First-principles data

At the r2SCAN level, monoclinic Ba2SrPbS4 (space group P2/m) shows a mean nearest-neighbour (NN) distance of sulfur for a coordination number of 6 of 3.110 Å.
At the PBEsol level, monoclinic ordered CaMg2Te0.5S2.5 (space group C2/m) shows a mean nearest-neighbour (NN) distance of sulfur for a coordination number of 6 of 2.715 Å and a mean nearest-neighbour (NN) distance of tellurium for a coordination number of 6 of 2.834 Å.
According to r2SCAN, monoclinic Na2AcYTeS3 (space group Pm) has a mean nearest-neighbour (NN) distance of sulfur for a coordination number of 6 of 2.981 Å and a mean nearest-neighbour (NN) distance of tellurium for a coordination number of 6 of 3.156 Å.
At the HSE06 level, Ca6S5 (space group C2/m) shows a mean nearest-neighbour (NN) distance of sulfur for a coordination number of 6 of 2.843 Å.
According to HSE06, monoclinic Ba4Sr2Te3S3 (space group Cm) has a mean nearest-neighbour (NN) distance of sulfur for a coordination number of 6 of 3.256 Å and a mean nearest-neighbour (NN) distance of tellurium for a coordination number of 6 of 3.372 Å.
At the HSE06 level, monoclinic ordered PbSnS1.5Te0.5 (space group Cm) shows a mean nearest-neighbour (NN) distance of sulfur for a coordination number of 6 of 3.009 Å.
According to HSE06, Mg2PbSeS2 (space group C2/m) has a mean nearest-neighbour (NN) distance of sulfur for a coordination number of 6 of 2.741 Å and a mean nearest-neighbour (NN) distance of selenium for a coordination number of 6 of 2.866 Å.
At the r2SCAN level, monoclinic Sr6S5Se (space group C2/m) shows a mean nearest-neighbour (NN) distance of sulfur for a coordination number of 6 of 3.032 Å.
According to r2SCAN+D3(BJ), monoclinic BiSbSTe2 (space group P2/m) has a mean nearest-neighbour (NN) distance of sulfur for a coordination number of 6 of 2.963 Å.
At the r2SCAN level, monoclinic ordered Ca2MgTe2.5S0.5 (space group C2/m) shows a mean nearest-neighbour (NN) distance of sulfur for a coordination number of 6 of 2.928 Å and a mean nearest-neighbour (NN) distance of tellurium for a coordination number of 6 of 3.107 Å.
According to r2SCAN, monoclinic Ca2MgTeS2 (space group C2/c) has a mean nearest-neighbour (NN) distance of sulfur for a coordination number of 6 of 2.857 Å and a mean nearest-neighbour (NN) distance of tellurium for a coordination number of 6 of 3.011 Å.
According to HSE06, monoclinic ordered PbS0.75Te0.25 (space group C2/m) has a mean nearest-neighbour (NN) distance of sulfur for a coordination number of 6 of 3.014 Å.
At the r2SCAN level, monoclinic ordered Ba0.25Sr0.5Ca0.25S (space group P2/m) shows a mean nearest-neighbour (NN) distance of sulfur for a coordination number of 6 of 3.036 Å.
According to r2SCAN, monoclinic Ba2Ca4Se5S (space group C2) has a mean nearest-neighbour (NN) distance of sulfur for a coordination number of 6 of 3.038 Å and a mean nearest-neighbour (NN) distance of selenium for a coordination number of 6 of 3.095 Å.
At the r2SCAN level, monoclinic SrMg4S3O2 (space group Cm) shows a mean nearest-neighbour (NN) distance of sulfur for a coordination number of 6 of 2.636 Å and a mean nearest-neighbour (NN) distance of oxygen for a coordination number of 6 of 2.414 Å.
According to HSE06, monoclinic MgPb4S4Se (space group C2/m) has a mean nearest-neighbour (NN) distance of sulfur for a coordination number of 6 of 2.928 Å.
At the r2SCAN level, monoclinic Na2AcYS4 (space group P2/m) shows a mean nearest-neighbour (NN) distance of sulfur for a coordination number of 6 of 2.932 Å.
At the HSE06 level, monoclinic ordered PbSe0.5S0.5 (space group C2/m) shows a mean nearest-neighbour (NN) distance of sulfur for a coordination number of 6 of 3.007 Å.
According to r2SCAN, monoclinic SrMg4SO4 (space group C2/m) has a mean nearest-neighbour (NN) distance of sulfur for a coordination number of 6 of 2.520 Å and a mean nearest-neighbour (NN) distance of oxygen for a coordination number of 6 of 2.312 Å.